GGA-PBEsol run on Mg-doped rocksalt ZnO with 4.17% of the cation sites substituted, stress-free, one quasi-random Zn46Mg2O48 cell (remark: the same calculation in r2SCAN+rVV10 missed its lab check) finished: energy referenced to the wurtzite polymorph = 205.5 meV per formula unit
PBEsol on rescaled r2SCAN geometries run on tetragonal CuAl2 (copper dialuminide) [I4/mcm], suspended (110)-oriented film, 1.84 nm in thickness,, 17 atomic layers, both faces Al-terminated and cut 1.35 Å above the next Al layer, with 4.9 N atoms/nm² adsorbed in an ordered layer on the top face finished: electronic density of states D(E_F) per atom of the conducting material = 0.330 states/(eV atom)
r2SCAN+rVV10//rev-vdW-DF2 run on HCl/C49-TiSi2(021) (Si-terminated, a < c < b) (remark: the same calculation in rev-vdW-DF2 missed its lab check on binding energies) finished: ΔG_ads (harmonic approximation, 200 °C, 10 Pa) = 0.73 eV, ΔG_ads (harmonic approximation, 300 °C, 10 Pa) = 0.93 eV, ΔG_ads (harmonic approximation, 400 °C, 10 Pa) = 1.12 eV
r2SCAN+rVV10 run on clean TiN (100) facet, tricarbonyl(1,3-cyclohexadiene)ruthenium adsorbed on a full inhibitor layer of bis(dimethylamino)dimethylsilane (bound by SiMe2(NMe2)2 → SiC4H12N* + C2H6N*; 1.1 per nm²), less one molecule per cell,, 1.78 nm² cell finished: shortest distance from the molecule's O to the surface's Ti = 2.40 Å, Ru height of the precursor above the pristine layer's top heavy atom = 1.2 Å, net charge of the adsorbed molecule by Bader charge analysis = -0.18 e
r²SCAN run on orthorhombic Ca2MgPt2 [Immm] (remark: not checked against measurements) finished: square of the intraband plasma energy along the a axis = 28.8 eV², squared Drude plasma frequency (ħω_p)² along b = 30.1 eV², square of the intraband plasma energy along the c axis = 17.5 eV²
r²SCAN run on reduced-density amorphous InGaZnO4 (ρ = 5.53 g cm⁻³), O atom (neighbours Zn at 1.91 Å (which has 4 O), Ga at 1.92 Å (5 O), Zn at 2.00 Å (4 O), Ga at 2.09 Å (4 O); 2.44 Å from the defect) at interstitial H (charge -1; as H on metal; nearest metals Ga at 1.6 Å, Zn at 2.0 Å, Ga at 2.6 Å, Zn at 3.1 Å and In at 3.2 Å) (remark: not checked against measurements; a learned potential made the glass; usually not the lowest form at this charge; without the cell's charged background, about 0.2 eV higher per unit of positive charge; with the core hole its sign may differ) finished: O 1s binding energy shift in the initial-state approximation, relative to the O mean in the pristine film = -0.28 eV, O 1s BE shift (initial state only, same atom, defective minus pristine) = -0.78 eV
transition-state theory on r2SCAN+rVV10 run on pristine W(110), (cyclopentadienyl)tris(dimethylamido)hafnium adsorbed on a full inhibitor layer of methanethiol (bound by MeSH → CH3S* + ½ H2; 8.1 per nm²), less one molecule per cell,, 1.48 nm² cell, gas at 10 Pa (remark: not checked against measurements; the reference layer relaxed to a lower form; with estimated vibrations) finished: log10 of the fractional coverage of physisorbed or chemisorbed intact molecules in equilibrium with the gas at 250 °C, not counting reactions = -9.1
ωB97M-V//ωB97X-D3(BJ) run on gaseous SiCl2(StBu), name: (tert-butanethiolato)dichlorosilicon (remark: not checked against measurements) finished: adiabatic electron affinity = 2.67 eV
PBEsol + non-self-consistent spin-orbit coupling on rescaled r2SCAN geometries run on tetragonal MoSi2 (moly disilicide) [I4/mmm], suspended (110)-oriented film, 1.36 nm in thickness,, 6 atomic layers finished: density of states at the Fermi level = 0.319 states/(eV atom)
transition-state theory on r2SCAN+rVV10 (no better than guessing on published processes) run on bare Ru(0001) versus amorphous SiO2 with 4.1 OH per nm², initial uptake of bis(ethylcyclopentadienyl)ruthenium after the inhibitor acetic acid (100 Pa; a full layer wherever it stays), precursor at 10 Pa (remark: this method missed its lab check on sticking probabilities; first steps on ideal surfaces, not a film's selectivity; one patch of a glass that a learned potential made; the slab has a lower form; this approach missed its lab check on selectivity; uptake on Ru(0001) is rough) finished: log10 of the uptake selectivity for Ru(0001) over SiO2 (ratio of rates) at 150 °C = -6.6, log10 of the uptake selectivity for Ru(0001) over SiO2 (ratio of rates) at 250 °C = -5.0
r²SCAN run on La,Nb-codoped polar orthorhombic ZrO2 (Pca2₁) with 6.25% La and 6.25% Nb on the cation sites, (001) film at 0% biaxial strain, one quasi-random Zr28La2Nb2O64 cell, single domain, axis 1 the long one and 3 along the polarization as counted from fluorite (remark: not checked against measurements) finished: piezoelectric coefficient e33 = -1.80 C m⁻², piezoelectric coefficient e31 = -2.52 C m⁻², piezoelectric coefficient e32 = -1.99 C m⁻², piezoelectric coefficient e15 = -0.37 C m⁻², piezoelectric coefficient e24 = 0.81 C m⁻²
optB88-vdW//rev-vdW-DF2 run on AlHF2 on the Al/Rh-terminated (110) surface of RhAl (remark: the same calculation in rev-vdW-DF2 missed its lab check) finished: chemisorption or physisorption energy (negative if bound) = -2.56 eV, formation energy relative to Al(s), HF(g) and H2(g) = -5.06 eV
ωB97M-V without VV10//ωB97X-D3(BJ) run on gaseous ScCl2(OMe), name: dichloro(methoxo)scandium (remark: not checked against measurements) finished: isotropic static electronic polarizability = 11.8 Å^3
GGA-PBEsol run on Pb [Fm-3m], A step (close-packed, with a square microfacet) on the (111) surface, unreconstructed, one layer high, from the vicinal (223) surface with terraces 14.1 Å wide (remark: rough, as it depends on the slab's thickness; such dipoles came out smaller than the few measured ones) finished: step dipole moment per repeat unit (positive when it reduces the work function) = -0.016 D
r2SCAN+rVV10 run on Pt(111) + 5.0 H/nm² (adsorbed on the bare surface), 0.80 nm² cell (remark: from a provisional projection; r2SCAN+rVV10's magnetism here may be an artefact) finished: mean ICOHP per H–Pt bond for H adsorbed in an fcc hollow and coordinated to 3 Pt = -1.69 eV, mean ICOBI bond order of the H–Pt bonds of an fcc-site H adatom bonded to 3 Pt = 0.23
B2GP-PLYP-D3(BJ)//ωB97X-D3(BJ) run on gaseous SbCl2(OEt), name: dichloro(ethoxo)antimony (remark: not checked against measurements) finished: vertical IE = 10.38 eV, adiabatic electron affinity = 1.44 eV, anion VDE = 3.17 eV
ωB97M-V/SMD//B3LYP-D4 run on aqueous-phase Si–Si bond scission by water (aided by H3PO4) in the SiH(SiH3)(OH)-SiH3 cluster model of Si, 3 further explicit waters, etchant at 1 mol/L, an alternative to the lowest path found, direct path with no adduct (remark: this method missed its lab check) finished: Gibbs free energy barrier at 25 °C (largest rise from the reactants or any preceding minimum) = 110.3 kJ/mol
HSE06//r2SCAN+rVV10 run on AlN(10-10), with one NH2 on each top Al and one H on each top N, after replacing 6.5 NH2 per nm² by Cl, 0.93 nm² cell finished: E_HOMO of the slab's top half (vs. vacuum level) = -7.63 eV, CBM of the slab's upper half vs. vacuum = -2.84 eV
r2SCAN with semicore states run on a-InGaZnO (In:Ga:Zn = 1:2:1), O atom (bonded to 3 In and 1 Zn at 2.02 to 2.19 Å), defect-free, quenched sample 4 (remark: such values missed their lab check; a learned potential made the glass) finished: ¹⁷O quadrupolar coupling constant C_Q = -2.11 MHz
r2SCAN with HSE06 band edges run on 3C-SiC [F-43m], Cl on C's site finished: (2+/+) charge transition level above the VBM = 1.79 eV, (2+/+) charge transition level below the CBM = 0.44 eV
r2SCAN+rVV10 run on RuO4* on diamond(100)-2×1 with singly H-terminated dimer atoms, coverage 0.99 per nm², intact (remark: the gap nearly closes, so it's sensitive to the cell and method) finished: distortion energy of the surface on adsorption = 0.00 eV, adsorbate preparation energy = 0.01 eV, interaction energy of the deformed adsorbate and surface = -0.46 eV, adsorption energy contribution from nonlocal vdW correlation = -0.23 eV, ΔZPE of adsorption = 0.00 eV, largest harmonic wavenumber of the adsorbed species = 974 cm-1
r2SCAN+rVV10 run on isolated TiO2(001) slab of 6 cation layers cleaved from bulk anatase (I41/amd), 2×2 cell, with 3 HCl taken up on each face per 57 Å² cell (remark: the same calculation in HSE06 missed its lab check; sensitive to the arrangement of H; the k-mesh can miss a band edge) finished: ionisation potential from the bulk valence band maximum at the higher-vacuum-level face = 8.46 eV, ionisation energy from the bulk band edge (face with the lower vacuum level) = 8.43 eV
r²SCAN run on cubic CoSi (cobalt monosilicide) [P2_13], suspended (100)-oriented film, 1.1 nm in thickness,, 20 atomic layers, both faces Co/Si-terminated and cut 0.87 Å above the next Co/Si layer, with 5.2 O atoms/nm² adsorbed in an ordered layer on the top face, 300 K, current along the less conductive in-plane <100> axis (remark: not checked against measurements; magnetic here, unlike the bulk, perhaps spuriously) finished: ballistic conductance per unit width = 2.08 G₀/nm, area-specific ballistic conductance G_bal/A = 0.147 ×10¹⁵ S/m², ballistic G/A as a fraction of the bulk value = 2.23, CRTA conductivity divided by the bulk value at identical τ = 1.98, relative contribution of the majority spin channel to the total ballistic conductance = 57 %
r2SCAN-D4//PBE0-D3(BJ) run on the gas-phase reaction BCl2(NEtMe) → BCl(NEtMe) + Cl (remark: not checked against measurements) finished: DH_298 (bond dissociation enthalpy) = 486.6 kJ/mol
CCSD(T)//ωB97X-D3(BJ) run on gas-phase reaction e + ReO2Cl2 → ReO2Cl + Cl⁺ + 2e (remark: not checked against measurements; some of this molecule's thresholds have a large triples correction) finished: 0 K thermochemical threshold energy = 15.98 eV
ωB97X-D3(BJ) run on gas-phase formation of Nb(SiHCl2)F4 and HF from NbF5 and SiH2Cl2 by silylation finished: activation entropy ΔS‡ at 298 K and 1 bar for the singlet pathway from isolated reactants = -165.7 J/(mol K), ΔE_ZPE (singlet TS minus separated reactants) = -2.8 kJ/mol
r2SCAN+rVV10 run on a-SiO2 with a surface Si-CH3 concentration of 4.1 × 10¹⁴ cm⁻², etch step (*O)2Si(CH3)2 + HCl(g) → (*O)2SiCl(CH3) + CH4(g) (HCl replacing CH3), at the Si that starts bonded to O at 1.64, O at 1.65, C at 1.84 and C at 1.85 Å, whose 1.84 Å bond breaks, 1.45 nm² cell (remark: not checked against measurements; may include the release of crowding strain; one patch of a glass that a learned potential made; one site of one small amorphous model) finished: ΔE_rxn with reactants and products at infinite separation = -1.31 eV, reaction energy from separated reactants to adsorbed products = -1.52 eV, E_des of the gaseous product = 0.20 eV
HSE06 (relaxed in HSE06) run on O vacancy holding two H in amorphous In2O3, 6 sampled sites that can trap electrons, Fermi level at the conduction band minimum (remark: a learned potential made the glass; not checked against measurements) finished: fraction of sites with stable charge state +2 = 100 %
RPBE run on single Ru adatom on the Co_0.75Cu_0.25 top layer of Co(0001) (remark: not checked against measurements; the added element's arrangement is assumed) finished: activation energy for adatom hopping along the easiest direction = 0.607 eV
PW6B95-D3(BJ)//ωB97X-D3(BJ) run on homogeneous gas-phase ligand-transfer reaction [Ni(allyl)(Cp)] + AlH3 → [NiH(Cp)] + AlH2(CH2CHCH2) (remark: not checked against measurements; part of the path wasn't followed, so the barrier may be higher) finished: enthalpy change from the isolated reactants to the transition state of step 1 of 2 on the S = 1 surface at 298 K = -57.5 kJ/mol
PBEsol ΔSCF on r2SCAN geometries run on wurtzite zinc monoxide, nearest-neighbor Ag_{Zn}–H_{i} pair, charge 0, atom: O with 3 Zn at 1.92 to 1.95 Å and 1 Ag at 2.20 Å, 2.2 Å from the defect (remark: such values missed their lab check) finished: O 1s core-level shift relative to the perfect crystal = -0.47 eV
a mean-field microkinetic model on RPBE//rev-vdW-DF2 (worse than guessing on published processes) run on Rh(111) surface under thermal ALD of Rh with RhF6, HI and H2 supplied in turn, doses: 10 Pa for 2 s then 100 Pa for 10 s then 100 Pa for 10 s, with 5 s purges (remark: this model missed its lab check; saturation is unsure, as dense layers rebuild the surface) finished: lower limit of the ALD temperature window (scanned from 50 to 400 °C) = 275 °C